First-principles data

* orthorhombic Ca3GeO (Imma, No. 74), neutral H interstitial, 30 atoms per supercell: r²SCAN+D3(BJ)-ATM (remark: doubtful) M_tot per cell 0.259 μ_B, maximum site-projected spin moment 0.030 μ_B
* rhombohedral ordered In0.5Al0.5Sb (R3m, No. 160), Ge-for-Al substitution, 1/7 substitution: PET-OMAD-S (machine-learned potential) substitutional energy 0.69 eV
* tetragonal Mn2LaSi2 (I4/mmm, No. 139), (101) slab, 11.3 Å thick: SevenNet-0 (machine-learned potential) surface energy γ 1.35 J/m²
* monoclinic ordered Sn0.75Si0.25 (Cm, No. 8): vdW-DF-C09 electronic density of states near the Fermi level (within about 0.4 eV) 0.096 states/eV per atom
* theta-TaN, (11-20) slab, 5.9 Å thick: PBE electronic density of states near the Fermi level (within about 0.2 eV) 0.562 states/eV per atom
* cubic Mg2Ge, (111) slab, 11.1 Å thick: PET-MAD-S 1.6+D3(BJ) (machine-learned potential) surface energy γ 0.87 J/m²
* trigonal Pd2Pt (P-3m1, No. 164): PBEsol cell parameter a 2.744 Å, lattice parameter c 6.745 Å
* W3MoS6Se2 (Cm): PBE+D3(BJ) hole conductivity effective mass (directional harmonic mean) 0.695 m₀
* tetragonal ordered W0.5Mo0.5O3 (P4mm, No. 99), Ta-for-W substitution, 1/4 substitution: LDA substitutional energy -0.51 eV
* GeSiN2O (P21), (001) surface, 19.2 Å film: LDA (remark: doubtful: it includes the strain energy of another functional's geometry) surface energy γ 1.71 J/m²
* NbPO5 (P4/nmm): PBE formation enthalpy -2.51 eV per atom
* monoclinic Au2Cu (C2/c, No. 15), (001) slab, 9.1 Å thick: PBEsol surface energy γ 1.09 J/m²